Computed values

[rev-vdW-DF2] BeSiAs2 (#187): DOS near EF (about ±0.2 eV) = 0.499 states/eV per atom, mean Fermi velocity ⟨vF⟩ = 6.806 10⁵ m/s
[MACE-MPA-0 (machine-learned potential)] Ru2PtNi (#99): average volume per atom = 13.7 Å^3/atom
[optB88-vdW] TiCl2 (P-3m1), at 0.5 GPa (remark: doubtful): net magnetic moment μ = 0.06 μB per atom
[GGA-PBE] TiTaRuCo (#99) (remark: without LO-TO splitting): highest phonon wavenumber at q = 0 (without LO–TO splitting) = 289 cm⁻¹
[GGA-PBE] Mn6IrPt (#187): a-axis lattice constant = 5.203 Å, unit-cell parameter c = 4.047 Å, ρ = 12.55 g/cm3, average nearest-neighbor distance = 2.442 Å
[DFT-LDA] L21 CrCo2Al, (111) in-plane biaxial strain of +1.5%: net magnetic moment μ = 0.75 μB per atom [observed: unstrained CrCo2Al (Fm-3m): saturation moment per atom = 0.325 μB (low temperature compared to Tc, SQUID magnetometry)]
[revPBE+D3] wurtzite CdSe: formation energy = -0.62 eV per atom [observed: formation enthalpy = -136 kJ/mol, or -0.7048 eV/atom]
[GGA-PBE] NaBaTiBiO6 (#216) (remark: doubtful): hole effective mass mh* harmonically averaged over directions = 1.317 m₀
[GLLB-SC] MgCd2ZnSe4 (#82): electron effective mass = 0.15 m₀
[GGA-PBEsol] Sb2Te3, 2D sheet: a-axis lattice constant = 4.237 Å, average nearest-neighbor distance = 3.012 Å, height difference Δz between the highest and lowest atoms = 7.342 Å
[AM05] L11 PtAg: average volume per atom = 15.5 Å^3/atom
[PET-MAD-S 1.6 (machine-learned potential)] TiSnF8, 2D sheet, under an in-plane biaxial strain of -2%: E_strain = 9.941 meV/atom, average in-plane stress (tensile positive) = -2.640 N/m